First-principles data

Crystal, Symmetry, System, Method, Remark, Result
otherwise H-terminated Si(001)-(2×1), -, "reaction Cl* + H* → HCl(g) (recombinative desorption) at neighbouring atoms of two dimers in one row (Si-Cl and Ge-H), in-plane supercell area 2.36 nm²", RPBE//r²SCAN+rVV10, not checked against measurements, "reaction energy (to the separated products) 2.40 eV; reaction energy (to the adsorbed products, before desorption) 2.32 eV; desorption energy of the gaseous product 0.07 eV"
"aqueous cleavage of the Si-O bond of Si-OH at a corner of the cube Si8O12, whose other corners bear H (a cluster model of SiO2) by HF", -, "3 extra explicit H2O, [etchant] = 1 M, associative pathway", PBE0-D3(BJ)/SMD//B3LYP-D4, this method missed its lab check; the change with temperature is unreliable, "log10 of the Eyring rate per bond in s⁻¹ (80 °C, 1 mol/L of etchant) 3.6"
the reaction MoO2(CH3)I* + H* → MoO2I* + CH4* on Mo(321), -, -, r²SCAN+rVV10//rev-vdW-DF2, "the same calculation in rev-vdW-DF2 missed its lab check; only an estimate, as no saddle converged", activation barrier from the separately adsorbed reactants 1.50 eV
bare TiN(100) surface, -, "surface Ti atom (bonded to H and 5 N; 0.1 Å above the adsorbate-free surface's top heavy atom) beside reacted tBuCOOH (split into C5H9O2 (on Ti) and H (on Ti)), at a coverage of 0.86/nm²", RPBE ΔSCF on r²SCAN+rVV10 geometries, "its lab check passed, but had no case like this; its calibration, in a metal, may not carry over; other products may be lower", "core-level Ti 2p3/2 binding energy (from the Fermi level, calibrated to one measured line) 454.95 eV"
low-density amorphous structure of InGaZnO4 at 5.24 grams per cubic centimetre, -, "H atom (neighbours Ga at 1.53 Å (which has 3 O); nearest O at 2.56 and 2.62 Å) at interstitial H (charge -1; as H on metal; nearest metals Ga at 1.5 Å, Ga at 2.8 Å, Zn at 3.0 Å, Ga at 3.1 Å and Zn at 3.7 Å)", LAK on r²SCAN geometries, "such values missed their lab check, which had only other elements; a learned potential made the glass; usually not the lowest form at this charge", quadrupole coupling C_Q of ²H 0.081 MHz; field-gradient asymmetry η 0.02
IrH2 + F channel of gas-phase IrH2F dissociation, -, -, ωB97M-V//ωB97X-D3(BJ), not checked against measurements, bond dissociation energy at 0 K 4.06 eV
a-Si3N4 with 4.3 NH2/nm² and 4.3 NH/nm², -, "reaction Ru(dmbd)(CO)3 → Ru(dmbd)(CO)2* + CO (Ru(dmbd)(CO)3 = tricarbonyl(2,3-dimethylbutadiene)ruthenium) at a full inhibitor layer of butanal (bound by butanal → C4H8O*; 0.9 per nm²), surface cell area 1.16 nm², p = 10 Pa", transition-state theory on HSE06-D3(BJ)//r²SCAN+rVV10, "not checked against measurements; a spectator ligand has slipped on or left its metal; from a constrained structure, not a true saddle; its edge-sharing tetrahedra may be unusually reactive; one patch of a glass that a learned potential made; the constraint may raise the top; the slab has a lower form; the true top may be higher; with estimated vibrations", "log10 of the net rate per site in s⁻¹, ignoring competing reactions (150 °C) -13.1; log10 of the net rate per site in s⁻¹, ignoring competing reactions (250 °C) -10.6; log10 of the net rate per site in s⁻¹, ignoring competing reactions (350 °C) -9.0"
wurtzite AlN, P63mc, "Si on N's site, net spin 3 μB at charge +2 and 2 μB at charge +1", HISS, the spin is unsure; such values missed their lab check, vertical emission energy if radiative (electron capture at charge +2) 3.72 eV; vertical photoionization energy (electron release from charge +1) 5.32 eV; vertical emission energy if radiative (hole capture at charge +1) 1.30 eV; vertical photoionization energy (hole release from charge +2) 2.90 eV
one In solute atom at a top-plane substitutional site of the Rh(211) stepped surface, -, -, rev-vdW-DF2, this method missed its lab check on pure metals, "substitution energy (In taken from gaseous InH3 minus 3/2 H2, Rh returned to solid Rh) -4.14 eV; segregation energy (from the like site 4.5 Å deep, negative if this site is favored) -2.01 eV"
polar orthorhombic (Pca21) ZrO2 with Ba on 6.25% of the cation sites and compensating vacancies on 3.12% of the O sites, -, "stress-free, one quasi-random Zr30Ba2O62 cell, single domain, axis 1 the long one and 3 along the polarization as counted from fluorite", r²SCAN+rVV10, not checked against measurements, piezoelectric constant e33 -1.72 C/m²; piezoelectric constant e31 -1.61 C/m²; piezoelectric constant e32 -2.31 C/m²; piezoelectric constant e15 -0.34 C/m²; piezoelectric constant e24 0.52 C/m²
Ta(NH2)I(ads) → Ta(NH)I(ads) + H(ads) on ε-TaN(10-11) (N termination), -, -, rev-vdW-DF2, this method missed its lab check, activation barrier from the adsorbed reactant 0.87 eV
"a-SiCN:H (39 at.% H, Si36N22C28H54)", -, "reaction Si-C + CH3OH → Si-OCH3 + H-C of one molecule with one Si-C bond, one representative site, d(Si–C) = 1.87 Å, attacked Si bound to 1 N + 3 C, leaving C to 2 H + 2 Si, ∠Si–C–X = 105°, 113°, 117°", r²SCAN+rVV10, this method missed its lab check on reaction energies; the glass is a bond-switching model, "free energy of reaction (each gas at 1 bar, 25 °C) 0.83 eV; free energy of reaction (each gas at 1 bar, 400 °C) 1.54 eV; free energy of reaction (each gas at 1 bar, 900 °C) 2.44 eV"
gaseous CH3OCH2C(CH3)OC(O)CH3, -, -, ωB97M-V//ωB97X-D3(BJ), not checked against measurements, adiabatic ionization energy 6.11 eV
V_O near the a-HfO2/1L-MoS2 interface, -, "3.1 Å into the amorphous HfO2 from interface 1, total charge +1, reaction: H in the O vacancy → the vacancy + H on a nearby anion", HISS + transition-state theory with a kT/h prefactor, one path at one site in one model; the products have a lower arrangement; not checked against measurements, log10 of the zero-point-corrected reverse rate per second (at 125 °C) 7.6; log10 of the zero-point-corrected reverse rate per second (at 400 °C) 10.0
O adlayer on the Cu(111) surface, -, slab cell with a surface area of 0.9 nm², optB88-vdW//rev-vdW-DF2, -, "mean formation energy per adsorbate (1.1 per nm², against O2(g)) -1.78 eV; mean formation energy per adsorbate (4.4 per nm², against O2(g)) -1.79 eV"
amorphous HfO2/amorphous In2O3 heterostructure, -, Hf atom (bonded to 6 O at 2.03 to 2.12 Å; 2.8 Å into the amorphous HfO2 from the interface) in a stack, HSE, one small model of the interface, intrinsic-atomic-orbital (IAO) charge of Hf (ground state) 1.49 e
amorphous Ta2O5 with 4.7×10¹⁴ OH/cm², -, "reaction O-[C4H12NSi]* + Hf(NMe2)4 → O-Hf(NMe2)3* + [C4H12NSi]NMe2 (Hf(NMe2)4 = tetrakis(dimethylamido)hafnium) at a full inhibitor layer of bis(dimethylamino)dimethylsilane (bound by SiMe2(NMe2)2 + H* → SiC4H12N* + C2H7N; 3.1 per nm²), less one molecule per cell,, surface cell area 1.27 nm², p = 10 Pa", transition-state theory on optB88-vdW//r²SCAN+rVV10, "not checked against measurements; from a constrained structure, not a true saddle; one patch of a glass that a learned potential made; other bonds change too; the slab has a lower form; the true top may be higher; with estimated vibrations", log10 of the rate constant of the reaction from the adsorbed state in s⁻¹ (250 °C) -7.4
BaIn2, Imma, "r2SCAN structure, axes a < b < c", r²SCAN with spin–orbit coupling, -, "product ρλ of resistivity and mean free path (constant mean free path, along a) 44.4 ×10⁻¹⁶ Ω m²; product ρλ of resistivity and mean free path (constant mean free path, along b) 85.8 ×10⁻¹⁶ Ω m²; product ρλ of resistivity and mean free path (constant mean free path, along c) 73.6 ×10⁻¹⁶ Ω m²; product ρλ of resistivity and mean free path (constant mean free path, from the conductivity's mean over directions) 62.8 ×10⁻¹⁶ Ω m²"
ordered Hf0.5Zr0.5O2, "Pc, no. 7", "Sc_Hf-H_i associate, polar orthorhombic phase, Hf and Zr in alternate (001) planes, charge 0, C1 symmetry, local vibrational mode: the highest of 3, mainly a stretch of O-H", r²SCAN, -, harmonic wavenumber 3618 cm-1; harmonic wavenumber (D in place of the defect's H) 2630 cm-1; harmonic wavenumber (¹⁸O in place of ¹⁶O at an O 0.97 Å from the defect's H) 3607 cm-1
interstitial Se inside the layer of free-standing monolayer InSe, -, -, HSE, not checked against measurements, formation energy when neutral (from solid Se) 0.07 eV; formation energy when neutral (In-rich) 1.36 eV; formation energy when neutral (Se-rich) 0.07 eV
diamond cubic Si, -, "N_Si-Ni_i associate, lowest-energy structure taken separately for each charge", r²SCAN, -, "lowest principal value of the elastic dipole (positive if it expands the crystal) (charge +1, Fermi level at the valence band top) -11.9 eV; middle principal value of the elastic dipole (positive if it expands the crystal) (charge +1, Fermi level at the valence band top) -11.4 eV; highest principal value of the elastic dipole (positive if it expands the crystal) (charge +1, Fermi level at the valence band top) 0.6 eV"
polar orthorhombic Hf0.5Zr0.5O2 (space group 29) with cation-site Gd at 18.8% and compensating O vacancies on 4.69% of the O sublattice, -, "zero external stress, random alloy modelled by one Hf13Zr13Gd6O61 SQS", GGA-PBEsol, not checked against measurements; the polar phase is strongly distorted; a more distorted form of the stress-free polar phase is lower, mean optical permittivity 5.10
hexagonal La2O3, -, "Co_La defect, lowest-energy structure taken separately for each charge", r²SCAN, not checked against measurements, transition level above valence band (-1/-2) 3.15 eV; pressure coefficient of the transition level's height above the valence band (-1/-2) 42 meV/GPa; pressure coefficient of the transition level's depth below the conduction band (-1/-2) -40 meV/GPa
bare GaN(10-10), -, "etch step PF3(g) → F (on 1 Ga) + PF2 (on 1 Ga and 1 N) (PF3 breaking its P-F bond), 0.99 nm² cell", HSE06-D3(BJ)//r²SCAN+rVV10, not checked against measurements, reaction energy (from the separated reactants to the product) -2.21 eV
reaction Ni(iPr-dad)* → Ni* + iPr-dad* on Ni/Si-terminated NiSi(111), -, "iPr-dad: 1,4-diisopropyl-1,4-diazabutadiene", rev-vdW-DF2, "the barrier may be too low, as DFT didn't follow the whole path; the barrier may be far too high, as the path may not begin at the reactant's lowest pose", Ni-N distance in the transition state (breaking bond) 2.73 Å; magnitude of the transition state's imaginary frequency (rigid slab) 24 cm-1; net Bader charge on the adsorbate in the transition state -1.42 e; zero-point correction to the forward barrier -0.04 eV
the gas-phase dissociative electron attachment e⁻ + BFCl2 → BCl2 + F⁻, -, -, ωB97M-V//ωB97X-D3(BJ), not checked against measurements, thermochemical threshold energy at 0 K 3.83 eV
amorphous In-Ga-Zn oxide (In:Ga:Zn = 2:1:1), -, "O atom (bonded to 1 In and 2 Ga; 2.89 Å from the defect) at an O vacancy holding two H (charge +2; as one H on metal and a hydroxyl; the missing O was bonded to 3 In and 1 Zn; nearest metals Zn at 1.8 Å, In at 2.1 Å, In at 2.4 Å, In at 2.4 Å and Ga at 3.8 Å)", LAK on r²SCAN geometries, such values missed their lab check; a learned potential made the glass, quadrupole coupling C_Q of ¹⁷O 4.25 MHz
amorphous In-Ga-Zn oxide (In:Ga:Zn = 1:4:1), -, "Ga atom (bonded to 4 O; 3.13 Å from the defect) at an O vacancy (charge 0; the missing O was bonded to 1 In and 2 Ga; nearest metals Ga at 1.3 Å, Ga at 1.7 Å, In at 2.5 Å, Ga at 3.1 Å and Ga at 3.4 Å)", r²SCAN, such values missed their lab check; a learned potential made the glass, quadrupole coupling C_Q of ⁷¹Ga -14.3 MHz; field-gradient asymmetry η 0.13
"clean (110) surface of tungsten with adsorbed N,N-dimethyltrimethylsilylamine", -, molecularly adsorbed at 0.88 per nm², RPA@PBEsol//r²SCAN+rVV10, not checked against measurements, adsorption energy (negative if bound) -0.94 eV
Pt, "Fm-3m, no. 225", "free-standing 0.73 nm diameter [111] nanowire, 19 atoms per unit cell", GGA-PBEsol, -, mean change in bond length on relaxing from the ideal cut -2.2 %; largest distance between nuclei across the wire 5.9 Å
one Al atom on a substrate-free GaS single layer with an isolated S vacancy in the uppermost S plane, -, activated state for permeation through the membrane, r²SCAN+rVV10, -, height above the sheet's mid-plane -2.60 Å; Bader charge of Al 2.24 e; Hirshfeld moment of Al 0.08 μB; net spin moment 1 μB; shortest Al-S distance 2.13 Å; deformation energy of the sheet 5.56 eV
zinc-blende InP, F-43m, "P on In's site, in its lowest form at each charge", HSE, -, "relaxation volume (charge +2, Fermi level at the valence band top) -12.8 Å³; relaxation volume (charge +2, Fermi level at the conduction band bottom) 15.6 Å³; slope of the formation energy with tensile biaxial strain in the (001) plane (charge +2, Fermi level at the valence band top) 51 meV/%; slope of the formation energy with tensile strain under uniaxial stress along [110] (charge +2, Fermi level at the valence band top) 25 meV/%"